C₁₄H₁₈N₂O₃S (#2) by r²SCAN+rVV10 => valence-band separation Ev1 − Ev2 0.01 eV
Ag2Sc2NpSe6 (C2/m) by r²SCAN+rVV10 => number of electrons in occupied 4p states per Se atom 4.7, occupied Se 4p band center relative to the valence band maximum -2.39 eV
potassium thallium uranium chloride (KTl₂UCl₈) (#10) by r²SCAN+rVV10 => CBM effective mass 20.00 m₀
rubidium potassium rhodium fluoride (Rb₂KRhF₆) (#225) by r2SCAN => band gap pressure coefficient 39.3 meV/GPa, theoretical derivative of the band gap with respect to ln V -1.68 eV, theoretical derivative of the smallest direct gap with respect to ln V -1.68 eV, modulus of hydrostatic compression 42.7 GPa
Sc-Mg-Cu compound Sc₃Mg₂Cu₃ (#71) by r2SCAN => bulk modulus B 72 GPa
C₁₅H₁₁NO₂ (#2) by r²SCAN+rVV10 => cell volume per atom 9.4 Å³/atom
francium silver iridium fluoride (Fr₂AgIrF₆) (#225) by r²SCAN shifted to the HSE06 gap + spin-orbit coupling => static index of refraction (electronic only) 1.71, clamped-ion dielectric permittivity ε(∞) 2.93, refractive index at a wavelength of 589 nm 1.73, Abbe no. 47, direct absorption edge (α = 1 μm⁻¹) 4.31 eV, theoretical E_onset − Eg 1.14 eV
Sr-Ga compound Sr₃Ga₅ (#63) by r2SCAN => average volume of strontium atoms by Bader partitioning 20.7 Å³, average volume of gallium atoms by Bader partitioning 27.9 Å³
YNi5Sb3 (Cmcm) by r2SCAN => first-neighbor distance r(Ni–Sb) 2.50 Å, closest Ni–Ni contact distance 2.51 Å, first-neighbor distance r(Y–Ni) 3.06 Å
Fe-Rh-Al compound FeRh₆Al₅ (#65) by r2SCAN => largest spin magnetic moment in an atom-centered sphere 3.41 μ_B
Pr-Ni-Sn compound PrNi₅Sn (#194) by r2SCAN => total magnetic moment without the 4f contribution 0.00 μB per formula unit
actinium chromium uranium oxide (AcCrUO₆) (#163) by r²SCAN+U => largest spin magnetic moment in an atom-centered sphere 2.41 μ_B
Y-Rh-Cu compound Y₃RhCu₂ (#123) by r2SCAN => cell volume per atom 20.5 Å³/atom
Pd-Pt-Zn compound Pd₂PtZn (#123) by r2SCAN => theoretical energy band gap 0.00 eV
scandium gold selenide (Sc₇Au₂Se₂) (#44) by r2SCAN => μ_0M_s 0.11 T, degree of spin polarisation at the Fermi energy 33 %
IrAsCl₂ (#156) by r²SCAN+rVV10 => mh (∥ ab) 1.8 m₀, hole effective mass along the c axis 2.5 m₀
strontium tantalum oxynitride (#9) by r2SCAN => hole effective mass along the c axis 0.35 m₀, hole eff. mass (b direction) 1.9 m₀, effective hole mass mh along the reciprocal axis a* 20 m₀
lithium copper bromide (LiCu₅Br₁₂) (#12) by r²SCAN+rVV10 => energy separation to the next valence band of the same spin 0.01 eV
cesium copper tin fluoride (Cs₂Cu₃SnF₁₂) (#166) by r2SCAN => magnetic moment per atom 0.06 μB/atom
Tl2MnCrS4 (Fddd) by r²SCAN+rVV10 => energy above the ground-state hull 118 meV/atom, cohesive energy (E_coh) 3.71 eV per atom, density 5.39 g/cm3, E_form (SOC) -0.641 eV per atom
lead mercury sulfide (Pb₂HgS₃) (#12) by r²SCAN+rVV10 => average partial charge on lead by Bader partitioning 1.07 e, average partial charge on mercury by Bader partitioning 0.59 e, average partial charge on sulfur by Bader partitioning -0.91 e
yttrium iron germanide (Y₂FeGe₂) (#12) by r2SCAN => electric field gradient Vzz at Fe -3.05 ×10²¹ V/m², Fe-site field-gradient asymmetry parameter 0.83
La-Sc-Ga compound LaSc₂Ga₃ (#123) by r2SCAN => La 5d PDOS at EF (states/eV/La atom) 0.56, La 4f PDOS at EF (states/eV/La atom) 0.12, Sc 3d PDOS at EF (states/eV/Sc atom) 0.49, Ga 4s PDOS at EF (states/eV/Ga atom) 0.039, Ga 4p PDOS at EF (states/eV/Ga atom) 0.23
potassium thallium molybdenum fluoride (KTl₂MoF₆) (#225) by r²SCAN+U => number of electrons in occupied 4d states per Mo atom 3.9, occupied Mo 4d band center relative to the valence band maximum -2.42 eV, number of electrons in occupied 2p states per F atom 5.7, occupied F 2p band center relative to the valence band maximum -4.22 eV